We ran DFT (LDA) on ordered AlTe0.5Se0.25S0.25 in #157 and found that its m_h* (harmonic average over directions) is 0.336 m0.
When ordered Mg0.5Zn0.5Si0.5Ge0.5O3 in #146 (under uniaxial strain of +1% in the [0001] direction) is calculated with DFT-PBE (remark: doubtful), the m_h* (harmonic average over directions) is 2.946 m0.
When a two-dimensional (2D) nanosheet of ordered Cd0.5Zn0.5I2 is calculated with LDA+U, the m_h* (harmonic average over directions) is 0.500 m0.
When CsSrCl3 in Cm (-1.5% uniaxial strain along [100]) is calculated with optB88-vdW (remark: doubtful), the m_h* (harmonic average over directions) is 2.111 m0, the strain energy per atom is 0.600 meV atom⁻¹ and the σ (uniaxial, tension positive) is -0.353 GPa.
We ran DFT-PBE on HfS2 in #29 and found that its m_h* (harmonic average over directions) is 0.374 m0.
We ran DFT (r2SCAN) on YSc2InN4 in #10 and found that its m_h* (harmonic average over directions) is 0.446 m0.
We ran WC on Hf2ZrTiO8 in P2/m (+1.5% uniaxial strain along [001]) and found that its m_h* (harmonic average over directions) is 2.011 m0.
When ordered MoSe1.5Te0.5 in #187 (P3m1-ordered, unlike-pair fraction 15%) is calculated with DFT (LDA) (remark: doubtful: the gap is so narrow that the bands may be inverted), the m_h* (harmonic average over directions) is 1.083 m0.
When RuIn3 in P42/mnm (+1.5% uniaxial strain along [001]) is calculated with DFT (r2SCAN), the m_h* (harmonic average over directions) is 0.308 m0, the strain energy per atom is 1.240 meV atom⁻¹ and the σ (uniaxial, tension positive) is 1.220 GPa.
We ran RPBE on AuBiF4 in #65 (remark: doubtful: it relaxed to a cell whose proportions differ from the given one's by over 8%) and found that its m_h* (harmonic average over directions) is 3.709 m0.
When ordered Hf0.25Zr0.75O2 in #115 (under uniaxial strain of +1.6% in the [110] direction) is calculated with DFT-PBE (remark: doubtful), the m_h* (harmonic average over directions) is 1.562 m0.
We ran PBE+SOC on ordered Rb0.5Li0.5H in #123 and found that its m_h* (harmonic average over directions) is 0.725 m0.